Calculated properties

Within HISS, oxygen vacancy (V_O) close to the interface between amorphous HfO2 and amorphous InGaZn4O7 (6.6 Å into the amorphous InGaZn4O7 from interface 2, at a site bonded to 1 Ga + 1 In + 2 Zn, Fermi level at the VBM of amorphous InGaZn4O7, against O2 molecules) (remark: one site in one model; a lower structure may be missing; not checked against measurements) is found to have a formation energy (charge +2) of -2.05 eV.
Within r2SCAN meta-GGA, interstitial H near the interface of nitrided SiO2 on 4H-SiC(11-20) (3.8 Å into the amorphous SiO2 from interface 2, bonded to 1 N at charge +1, bonded to 1 Si at charge -1, Fermi level at the VBM of 4H-SiC, against H2 molecules) (remark: one site in one model; not checked against measurements) is found to have a formation energy (charge 0) of 2.31 eV and a formation energy (charge -1) of 3.06 eV.
the C(CHC)CCCHCH ring adsorbed on Ru(0001) was studied in optB88-vdW//rev-vdW-DF2 (remark: the same calculation in rev-vdW-DF2 missed its lab check), where its formation energy (against CH4(g) and H2(g)) equals 7.65 eV.
Within DD-PBE0, the N_O defect in amorphous InGaZnO4 with a low mass density of 5.24 g cm⁻³ (at an O site originally bonded to Ga at 1.81 Å, Ga at 1.86 Å, Zn at 2.00 Å, Fermi level at the conduction band minimum, against ½N2 and ½O2) (remark: a learned potential made the glass; not checked against measurements, and a related check on crystals missed; one site in one model; includes a lasting rearrangement of the glass) is found to have a formation energy (charge +1) of 6.73 eV.
Co(CH3NC(CH3)NCH2) on the Al/Co-terminated CoAl(110) surface was studied in RPBE//rev-vdW-DF2 (remark: the same calculation in rev-vdW-DF2 missed its lab check; the program warned about an electronic state), where its formation energy (against Co(s), CH4(g), NH3(g) and H2(g)) equals 5.91 eV.
SiIOH* on Si-terminated Mo3Si(110) was studied in optB88-vdW//rev-vdW-DF2 (remark: the same calculation in rev-vdW-DF2 missed its lab check), where its formation energy (against H2O(g), SiH4(g), HI(g) and H2(g)) equals -2.70 eV.
Mo(PF2)(PF3)2 adsorbed on the Mo(110) surface was studied in r2SCAN+rVV10//rev-vdW-DF2 (remark: the same calculation in rev-vdW-DF2 missed its lab check), where its formation energy (against Mo(s), HF(g), PH3(g) and H2(g)) equals -7.81 eV.
Within HISS, Cl on O's site in amorphous In-Zn oxide (In:Zn = 5:1) (at an O site originally bonded to In at 2.10 Å, In at 2.11 Å, In at 2.15 Å, Fermi level at the conduction band minimum, against ½Cl2 and ½O2) (remark: a learned potential made the glass; not checked against measurements; one site in one model; may include the glass's own relaxation) is found to have a formation energy (charge +1) of 1.38 eV.